Simulation summary

Within LDA on r2SCAN+rVV10 geometries, a short-circuited Pt(111)/wurtzite Al₀.₆₇Sc₀.₃₃N(0001)/Pt(111) capacitor (8 cation planes thick, ordered alloy with zigzag chains of the rarer cation, fcc Pt strained to fit the film, abrupt single-domain model, polarized from bottom to top, with one added H atom in the top electrode, one per 55 Å², neutral cell) (remark: not checked against measurements) is found to have a formation energy of the added H, relative to H₂ at 0 K, uncorrected of -0.22 eV.
Within r2SCAN+rVV10, a ferroelectric o-phase (Pca21) Hf₀.₅Zr₀.₅O₂ (001) layer between two grounded W (110) contacts (8 cation planes thick, ordered alloy, epitaxially strained bcc W, ideally abrupt interfaces, single polar domain, polarization with cubic fluorite as zero, directed toward the top, extra H atom between bottom-counted cation planes 5 and 6, one per 79 Å², neutral) (remark: not checked against measurements) is found to have a formation energy of the added H, relative to H₂ at 0 K, uncorrected of 0.98 eV, a Bader electron transfer ΔN (defect → bottom-electrode atoms) of 0.10, a Bader electron transfer from the defect to the top electrode atoms of 0.12 and a Bader charge of the added H of 0.59 e.
a ferroelectric o-phase (Pca21) Hf₀.₅Zr₀.₅O₂ (001) layer between two grounded Mo (110) contacts (8 cation planes thick, ordered alloy, epitaxially strained bcc Mo, ideally abrupt interfaces, single polar domain, polarization with cubic fluorite as zero, directed toward the top, extra H atom between bottom-counted cation planes 7 and 8, one per 79 Å², neutral) was studied in r2SCAN+rVV10 (remark: not checked against measurements), where its formation energy of the added H, relative to H₂ at 0 K, uncorrected equals 0.02 eV, its Bader electron transfer ΔN (defect → bottom-electrode atoms) equals -0.07, its Bader electron transfer from the defect to the top electrode atoms equals -0.18 and its Bader charge of the added H equals -0.59 e.
a ferroelectric o-phase (Pca21) Hf₀.₅Zr₀.₅O₂ (001) layer between two grounded Ti-terminated TiN (111) contacts (8 cation planes thick, ordered alloy, rock-salt TiN strained to fit the film, abrupt single-domain model, polarization counted from cubic fluorite, polarized from bottom to top, with one added H atom between cation planes 4 and 5 from the bottom, one per 79 Å², neutral cell) was studied in spin-polarized r2SCAN+rVV10 on geometries relaxed without spin (remark: not checked against measurements; the film became distorted at an interface), where its formation energy of the added H, relative to H₂ at 0 K, uncorrected equals 2.09 eV.